We ran r²SCAN + defect scattering theory on molybdenum disilicide (I4/mmm) (remark: not checked against measurements; this defect holds the excess only above a site fraction of about 6e-09 at 400 °C; only the initial slope, as a whole at.% may add far less; may not be converged with the cell's size; it's magnetic in only some functionals) and found that its residual resistivity per at.% of excess Mo (dilute limit, with Mo on Si's site as the compensating defect) is 39.4 μΩ cm.